Computed values

Mo2VReS8 (Imm2) by PET-OMat-S+D3(BJ) (machine-learned potential) => formation energy -0.95 eV per atom
BiAgNa2S4 (P4/n, #85), P-4 site ordering, fraction of unlike pairs = 33% by GAM (remark: doubtful: it includes the strain energy of another functional's geometry) => formation energy -0.25 eV per atom
Ni2Pt3Fe2 (R3m, #160) by PBEsol => formation energy -0.02 eV per atom
Zn7STe6 (I-4m2) by r2SCAN => formation energy -0.60 eV per atom
Zr4CoN5 (I4/m, #87) by HSE06 (remark: not the ground state) => formation energy -1.55 eV per atom
AlInS2 (R-3m) by SCAN+rVV10 => formation energy -0.92 eV per atom
VGaS4 (Pnc2, #30) by PBEsol => formation energy -0.58 eV per atom
BiAgSr2 (P4/mmm, #123), initial structure: P4/mmm, variant 2 by PET-OMAD-S (machine-learned potential) => formation energy -0.58 eV per atom
Au3I2ClBr6 (C2/m) by r2SCAN => formation energy -0.13 eV per atom
CdPd2 (C2/m, #12) by PBEsol => formation energy -0.33 eV per atom
ScAlBr6 (Fm-3m) by HSE06 => formation energy -1.38 eV per atom
MnCsSb (P4/nmm, #129) by PBEsol => formation energy -0.16 eV per atom
LaKBr4 (P4/mmm, #123) by LAK => formation energy -2.35 eV per atom
HfSrTeO6 (P312, #149) by PBEsol => formation energy -2.49 eV per atom
HgAsP (C2, #5) by BEEF-vdW (remark: doubtful: it includes the strain energy of another functional's geometry) => formation energy 0.22 eV per atom
In2LiAgTe4 (Aem2, #39) by PBEsol => formation energy -0.37 eV per atom